[r2SCAN] InGaZnO₄ (amorphous, low density, 4.75 g/cm³), Ga atom (bonded to 4 O; 3.29 Å from the defect) at an O vacancy holding two H (charge +2; as one H on metal and a hydroxyl; the missing O was bonded to 2 In and 1 Ga; nearest metals Ga at 1.7 Å, In at 2.0 Å, In at 2.4 Å, Ga at 3.3 Å and Zn at 3.8 Å) (remark: such values missed their lab check; a learned potential made the glass): ⁷¹Ga NMR quadrupolar coupling parameter C_Q = 33.6 MHz, asymmetry parameter η of the electric field gradient tensor = 0.32
[HSE06 on r2SCAN geometries] In-Ga-Zn oxide (amorphous, 1:2:1 metal atomic ratio), Ga atom (with a share of the trapped electrons; neighbours O at 1.86, 1.87 and 1.87 Å; nearest metal Ga at 2.58 Å; 1.6 Å from the defect) at an O vacancy (charge 0; the missing O was bonded to 2 Ga and 1 Zn; nearest metals Ga at 1.5 Å, Ga at 1.6 Å, Zn at 2.1 Å, Zn at 3.4 Å and Ga at 3.5 Å) (remark: such values missed their lab check; a learned potential made the glass): ⁷¹Ga NMR quadrupolar coupling parameter C_Q = 6.4 MHz, asymmetry parameter η of the electric field gradient tensor = 0.39
[HSE06 on r2SCAN geometries] In-Ga-Zn oxide (amorphous, 1:4:1 metal atomic ratio), Ga atom (bonded to 4 O at 1.83 to 1.89 Å) (the highest in coupling of 3 such), pristine, quenched model 2 (remark: such values missed their lab check; a learned potential made the glass): ⁷¹Ga NMR quadrupolar coupling parameter C_Q = 26.1 MHz
[r2SCAN] In-Ga-Zn oxide (amorphous, 1:3:2 metal atomic ratio), Ga atom (bonded to 4 O; 3.56 Å from the defect) at an O vacancy holding one H (charge -1; as H on metal; the missing O was bonded to 1 In, 1 Ga and 1 Zn; nearest metals Zn at 1.5 Å, Ga at 1.6 Å, In at 2.4 Å, Ga at 3.1 Å and Zn at 3.3 Å) (remark: such values missed their lab check; a learned potential made the glass; the structure isn't a minimum in HSE06; metals trap two of the electrons, and in HSE06 such forms are almost never as stable as charge +1): ⁷¹Ga NMR quadrupolar coupling parameter C_Q = -8.3 MHz, asymmetry parameter η of the electric field gradient tensor = 0.32
[HSE06 on r2SCAN geometries] In-Ga-Zn oxide (amorphous, 4:2:3 metal atomic ratio), Ga atom (bonded to 4 O at 1.81 to 1.90 Å), pristine, quenched model 6 (remark: such values missed their lab check; a learned potential made the glass; the sign means little, as η is near 1): ⁷¹Ga NMR quadrupolar coupling parameter C_Q = -20.0 MHz
[LAK on r2SCAN geometries] amorphous Ga2O3, Ga atom (bonded to 5 O at 1.83 to 2.26 Å), defect-free, quenched sample 4 (remark: such values missed their lab check; a learned potential made the glass): ⁷¹Ga NMR quadrupolar coupling parameter C_Q = -17.7 MHz
[HSE06 on r2SCAN geometries] amorphous In-Ga oxide (In:Ga = 1:5), Ga atom (bonded to 4 O; 3.39 Å from the defect) at interstitial H (charge +1; as a hydroxyl; nearest metals Ga at 2.3 Å, Ga at 2.4 Å, Ga at 2.5 Å, Ga at 2.8 Å and Ga at 3.4 Å) (remark: such values missed their lab check; a learned potential made the glass; includes a lasting rearrangement of the glass): ⁷¹Ga NMR quadrupolar coupling parameter C_Q = 17.4 MHz
[r2SCAN] In-Ga-Zn oxide (amorphous, 3:1:2 metal atomic ratio), Ga atom (bonded to 4 O; 3.85 Å from the defect) at an O vacancy holding two H (charge 0; as two H on metals; the missing O was bonded to 2 In, 1 Ga and 1 Zn; nearest metals In at 2.1 Å, In at 2.1 Å, Ga at 2.3 Å, Zn at 2.8 Å and Ga at 3.3 Å) (remark: such values missed their lab check; a learned potential made the glass; includes a lasting rearrangement of the glass): ⁷¹Ga NMR quadrupolar coupling parameter C_Q = -12.7 MHz, asymmetry parameter η of the electric field gradient tensor = 0.51
[HSE06 on r2SCAN geometries] In-Ga-Zn oxide (amorphous, 5:1:3 metal atomic ratio), Ga atom (bonded to 4 O; 2.73 Å from the defect) at an O vacancy holding two H (charge 0; as two H on metals; the missing O was bonded to 2 In and 1 Zn; nearest metals In at 2.1 Å, In at 2.1 Å, Zn at 2.2 Å, In at 3.2 Å and Zn at 3.2 Å) (remark: such values missed their lab check; a learned potential made the glass): ⁷¹Ga NMR quadrupolar coupling parameter C_Q = 15.6 MHz
[HSE06 on r2SCAN geometries] amorphous In-Ga-Zn oxide (In:Ga:Zn = 1:1:2), Ga atom (bonded to 4 O; 3.74 Å from the defect) at an O vacancy (charge 0; the missing O was bonded to 2 In and 2 Zn; nearest metals Zn at 1.7 Å, In at 2.2 Å, In at 2.6 Å, Zn at 3.0 Å and Ga at 3.1 Å) (remark: such values missed their lab check; a learned potential made the glass): ⁷¹Ga NMR quadrupolar coupling parameter C_Q = 22.5 MHz